## MnScBiFeO6 (space group R3, No. 146)
DFT-r2SCAN results
remark: doubtful: the cell and its end members may not have kept one structure
mixing enthalpy with respect to R-3 MnBi2FeO6 and R-3 MnSc2FeO6: 22.48 meV/atom